DFT results

[rev-vdW-DF2//r2SCAN+rVV10] O-MoO₂Br*-bearing amorphous MoO₃ surface (4.1 OH per nm², representing native MoOx) formed by O-H* + MoO₂Br₂ → O-MoO₂Br* + HBr, reaction MoO2Br* + H2 → (MoO2Br·H2)* (with its H-H bond parted), slab cell with a surface area of 1.46 nm² (remark: not checked against measurements; a structure isn't fully relaxed; one patch of a glass that a learned potential made; the path was followed in a higher electronic state; the precursor's own reaction is doubtful): activation barrier (from the adsorbed state) = 1.68 eV, transition-state energy (relative to the separated reactants) = 1.62 eV
[optB88-vdW//r2SCAN+rVV10] TiN(111), with a full layer of O in the places of the next N, and H on one O in three, reaction O-H* + Ru(PhEt)(Et-chd) → O-Ru(PhEt)(Et-chd·H)* (Ru(PhEt)(Et-chd) = (1-ethyl-1,4-cyclohexadiene)(ethylbenzene)ruthenium), 0.93 nm² cell (remark: r2SCAN+rVV10 missed its lab check on barriers; a higher saddle may lie on the way; crowded by its periodic images): activation barrier (from the adsorbed state) = 1.60 eV
[optB88-vdW//r2SCAN+rVV10] amorphous Al₂O₃ with 7.2 OH/nm², reaction Ru(acac)2(CO)2 → Ru(acac)2(CO)* + CO (Ru(acac)2(CO)2 = bis(acetylacetonato)dicarbonylruthenium), slab cell with a surface area of 2.22 nm² (remark: r2SCAN+rVV10 missed its lab check on barriers; a higher saddle may lie on the way; an unconfirmed saddle; one patch of a glass that a learned potential made; the slab has a lower form): activation barrier (from the adsorbed state) = 2.04 eV, transition-state energy (relative to the separated reactants) = 0.38 eV
[rev-vdW-DF2//r2SCAN+rVV10] distorted bare cubic TaN(100) surface, reaction Ru(dmbd)(CO)3 → C9H9O3Ru* + H* (by C-H scission, with the H going to the surface's N; Ru(dmbd)(CO)3 = tricarbonyl(2,3-dimethylbutadiene)ruthenium), slab cell with a surface area of 1.54 nm² (remark: r2SCAN+rVV10 missed its lab check on barriers; a structure isn't fully relaxed; includes a rearrangement of the surface; its electronic state is in doubt; the adsorbed molecule has a nearly broken bond; the ideal slab's distortion is peculiar to this cell): activation barrier (from the adsorbed state) = 1.53 eV
[r2SCAN+rVV10] Si(100)-(2×1) with one Si–NH₂ and one Si–H per dimer and all Si–NH₂ sites along the same edge of the row, reaction N-H* + MoO2Cl2 → N-MoO2Cl* + HCl, slab cell with a surface area of 1.18 nm² (remark: this method missed its lab check on barriers): activation barrier (from the adsorbed state) = 0.54 eV, transition-state energy (relative to the separated reactants) = -0.68 eV
[r2SCAN+rVV10] Cl/Si₀.₅Ge₀.₅(100)-(2×1) (two Cl per dimer, one on each atom), reaction SiH3Cl → SiH3* + Cl* (opening one of the surface's Si-Ge bonds), slab cell with a surface area of 1.22 nm² (remark: this method missed its lab check on barriers; a lower path may exist; one random arrangement of the alloy): activation barrier (from the adsorbed state) = 2.38 eV, transition-state energy (relative to the separated reactants) = 2.18 eV
[r2SCAN+rVV10] amorphous InGaZnO₄ with 6.9 OH/nm², reaction O-H* + Ru(PhEt)(Et-chd) → O-Ru(PhEt)(Et-chd·H)* (Ru(PhEt)(Et-chd) = (1-ethyl-1,4-cyclohexadiene)(ethylbenzene)ruthenium), slab cell with a surface area of 1.16 nm² (remark: this method missed its lab check on barriers; a lower path may exist; crowded by its periodic images; one patch of a glass that a learned potential made; the slab has a lower form): activation barrier (from the adsorbed state) = 1.11 eV, transition-state energy (relative to the separated reactants) = -0.15 eV
[ωB97M-V//r2SCAN+rVV10] amorphous HfO₂ with 6.7 OH/nm², reaction ZnEt2 → ZnEt* + Et* (ZnEt2 = diethylzinc), slab cell with a surface area of 1.19 nm² (remark: r2SCAN+rVV10 missed its lab check on barriers; one patch of a glass that a learned potential made): activation barrier (from the adsorbed state) = 0.56 eV, transition-state energy (relative to the separated reactants) = -0.53 eV
[HSE06-D3(BJ)//r2SCAN+rVV10] bare Ge(100) in the p(2×2) buckled-dimer reconstruction, reaction PH2(tBu) → PH2* + tBu* (PH2(tBu) = (tert-butyl)phosphine), slab cell with a surface area of 1.28 nm² (remark: r2SCAN+rVV10 missed its lab check on barriers; a higher saddle may lie on the way; a lower path may exist; a structure isn't fully relaxed; an approximate top, which may be no true saddle): activation barrier (from the adsorbed state) = 2.18 eV, transition-state energy (relative to the separated reactants) = 0.48 eV
[rev-vdW-DF2//r2SCAN+rVV10] W (110), bare, reaction Y(MeCp)3 → C18H20Y* + H* (by C-H scission; Y(MeCp)3 = tris(methylcyclopentadienyl)yttrium), slab cell with a surface area of 1.13 nm² (remark: r2SCAN+rVV10 missed its lab check on barriers; crowded by its periodic images; the adsorbed molecule has a nearly broken bond): activation barrier (from the adsorbed state) = 0.15 eV
[r2SCAN+rVV10] Mo (110), bare, reaction C7H15F3NSi* → CH2* + C6H13F3NSi* at a full inhibitor layer of (dimethylamino)dimethyl(3,3,3-trifluoropropyl)silane (bound by SiMe2(C2H4CF3)(NMe2) → SiC7H15NF3* + ½ H2; 2.0 per nm²), slab cell with a surface area of 1.54 nm² (remark: this method missed its lab check on layers' densities and losses; the reference surface relaxed to a lower form): activation barrier = 0.33 eV
[optB88-vdW//r2SCAN+rVV10] methyl-functionalized amorphous SiO₂ (model of SiOCH) with 2.8 Si-CH₃/nm² and 1.4 OH/nm², reaction C10H23Si* + H2 → C10H24Si + H* at a full inhibitor layer of (dimethylamino)dimethyl(octyl)silane (bound by SiMe2(nOct)(NMe2) + H* → SiC10H23* + C2H7N; 0.7 per nm²), slab cell with a surface area of 1.45 nm² (remark: r2SCAN+rVV10 missed its lab check on layers' densities and losses; crowded by its periodic images; one patch of a glass that a learned potential made; the slab may have a lower form): activation barrier (from the adsorbed state) = 2.60 eV, transition-state energy (relative to the separated reactants) = 2.47 eV
[optB88-vdW//r2SCAN+rVV10] Ru(0001)-(2×2)-O (0.25 ML, hcp sites), reaction Hf(OtBu)4 → Hf(OtBu)3* + OtBu* (Hf(OtBu)4 = tetrakis(tert-butoxo)hafnium), slab cell with a surface area of 1.76 nm² (remark: r2SCAN+rVV10 missed its lab check on barriers; includes a rearrangement of the surface; the saddle covers only part of the step; the saddle may be that of another motion): activation barrier (from the adsorbed state) = 0.35 eV
[HSE06-D3(BJ)//r2SCAN+rVV10] β-Si3N4(0001) with 6.0 Cl and 6.0 NH per nm², reaction Ru(dmbd)(CO)3 → Ru(dmbd)(CO)2* + CO (Ru(dmbd)(CO)3 = tricarbonyl(2,3-dimethylbutadiene)ruthenium), 1.50 nm² cell (remark: r2SCAN+rVV10 missed its lab check on barriers): activation barrier (from the adsorbed state) = 1.66 eV, transition-state energy (relative to the separated reactants) = 1.13 eV
[rev-vdW-DF2//r2SCAN+rVV10] Co (0001), bare, reaction C2H3O2* + H2 → AcOH + H* at a full inhibitor layer of acetic acid (bound by AcOH → C2H3O2* + ½ H2; 6.8 per nm²), slab cell with a surface area of 1.47 nm² (remark: r2SCAN+rVV10 missed its lab check on layers' densities and losses; includes a rearrangement of the surface): activation barrier (from the adsorbed state) = 0.22 eV
[optB88-vdW//r2SCAN+rVV10] Pt (111), bare, reaction C4H10O3P* → C4H9O3P + H* at a full inhibitor layer of butylphosphonic acid (bound by BuPO3H2 → PC4H10O3* + ½ H2; 4.8 per nm²), slab cell with a surface area of 1.67 nm² (remark: r2SCAN+rVV10 missed its lab check on layers' densities and losses; the reference surface relaxed to a lower form): activation barrier = 0.89 eV, reaction energy (to the adsorbed products) = 0.62 eV
[optB88-vdW//r2SCAN+rVV10] hydroxylated monoclinic ZrO2(-111), with 4.5 bridging OH per nm², carrying the product of O-H* + MoCp2H2 → O-MoH2(C5H5)* + CpH, reaction MoH2(C5H5)* + H2 → MoH3(C5H5)* + H* (with that H on an atom that held the fragment), slab cell with a surface area of 1.33 nm² (remark: not checked against measurements; a higher saddle may lie on the way; an unconfirmed saddle): activation barrier (from the adsorbed state) = 0.75 eV, transition-state energy (relative to the separated reactants) = 0.60 eV
[RPBE//r2SCAN+rVV10] Ta (110), bare, reaction SiMe3(NMe2) → SiMe3* + NMe2* (SiMe3(NMe2) = (dimethylamino)trimethylsilane), slab cell with a surface area of 1.23 nm² (remark: r2SCAN+rVV10 missed its lab check on barriers; a higher saddle may lie on the way; an unconfirmed saddle): activation barrier (from the adsorbed state) = 0.85 eV, transition-state energy (relative to the separated reactants) = 1.23 eV
[r2SCAN+rVV10] TiC(100) (clean surface), reaction RuO4 → RuO3* + O*, slab cell with a surface area of 1.21 nm² (remark: this method missed its lab check on barriers; a structure isn't fully relaxed): activation barrier (from the adsorbed state) = 1.10 eV, transition-state energy (relative to the separated reactants) = -3.31 eV
[rev-vdW-DF2//r2SCAN+rVV10] RuO₂(110) (clean surface), reaction HfCl4 → HfCl3* + Cl*, slab cell with a surface area of 1.18 nm² (remark: r2SCAN+rVV10 missed its lab check on barriers; its electronic state is in doubt; r2SCAN+rVV10's magnetism here may be an artefact): activation barrier (from the adsorbed state) = 0.09 eV, transition-state energy (relative to the separated reactants) = -2.98 eV
[rev-vdW-DF2//r2SCAN+rVV10] AlN(0001), with NH2 on three in four of the top Al atoms and NH3 on the rest, carrying the product of Mo(PhEt)2 → Mo(PhEt)* + PhEt, reaction Mo(PhEt)* + H2 → MoH(PhEt·H)*, slab cell with a surface area of 1.00 nm² (remark: not checked against measurements; a higher saddle may lie on the way; a lower path may exist; its electronic state is in doubt; the adsorbed and transition states count from slightly different forms of the surface; the polar slab has an unscreened field; the precursor's own reaction is doubtful; the reference surface relaxed to a lower form): activation barrier (from the adsorbed state) = 0.79 eV
[HSE06-D3(BJ)//r2SCAN+rVV10] amorphous WO3 with 4.1 OH per nm² (a model of tungsten's native oxide), carrying the product of O-H* + MoOF4 → O-MoOF3* + HF, reaction MoOF3* + H2 → MoHOF2* + HF, 1.46 nm² cell (remark: not checked against measurements; one patch of a glass that a learned potential made; the precursor's own reaction is doubtful): activation barrier (from the adsorbed state) = 1.44 eV, transition-state energy (relative to the separated reactants) = 1.41 eV, reaction energy (from the separated reactants to the adsorbed products) = 1.07 eV, reaction energy (from the separated reactants to the separated products) = 1.46 eV, reaction energy (from the separated reactants to the separated products, with the surface annealed) = 1.13 eV, desorption energy of the gaseous product = 0.39 eV
[HSE06-D3(BJ)//r2SCAN+rVV10] wurtzite CoO(0001) with 5.7 bridging OH per nm² (a model of cobalt's native oxide), carrying the product of RuCp2 → C10H9Ru* + H* (by C-H scission, and then H2O leaves to the gas, taking the surface's OH with it), reaction Ru(C5H5)(C5H4)* + H2 → RuH(C5H4)* + CpH, slab cell with a surface area of 1.40 nm² (remark: not checked against measurements; the precursor's own reaction is doubtful): activation barrier (from the adsorbed state) = 2.02 eV, transition-state energy (relative to the separated reactants) = 1.89 eV, reaction energy (from the separated reactants to the adsorbed products) = 1.76 eV, reaction energy (from the separated reactants to the separated products) = 2.86 eV, desorption energy of the gaseous product = 1.09 eV
[optB88-vdW//r2SCAN+rVV10] bare Cu(111), reaction CoCp(CO)2 → C7H4CoO2* + H* (by C-H scission; CoCp(CO)2 = dicarbonyl(cyclopentadienyl)cobalt), 0.88 nm² cell (remark: r2SCAN+rVV10 missed its lab check on barriers; a structure isn't fully relaxed): activation barrier (from the adsorbed state) = 1.41 eV